{"formula": "Ti8ON7", "sg": "Fm-3m", "xc": "r2SCAN meta-GGA", "r2SCAN resistivity of a square wire of width 8 nm at room temperature, including any spin-orbit correction [μΩ-cm]": 38.9, "electron mean free time in the Drude model at room temperature [fs]": 7.14, "ρph(77 K) from Ziman's formula (r2SCAN, with any SOC correction) [μΩ-cm]": 2.11, "Drude plasma frequency calculated with r2SCAN [eV]": 4.63, "temperature coefficient of the phonon-limited resistivity at room temperature (r2SCAN, with any spin-orbit correction) [% per K]": 0.445, "resistivity along the most resistive direction divided by that along the least resistive (r²SCAN, any spin-orbit correction included)": 1.00}